Within r²SCAN+rVV10, CuGe2SnO5 in P3m1 is found to have a density of states within about 0.2 eV of the Fermi level of 0.209 states/eV per atom, a spin polarisation near the Fermi level of -35.97 % and a largest spin moment on one atom of 0.152 μB.